Simulation summary

Compound & Functional & Voigt–Reuss–Hill shear modulus [GPa] & Young's modulus (Voigt–Reuss–Hill average) [GPa] & C$_{11}$ [GPa] & C$_{12}$ [GPa] & C$_{13}$ [GPa] \\
\hline
rhombohedral potassium metaniobate & LDA & 61.27 & 164.2 & 283.9 & 126.0 & 107.8 \\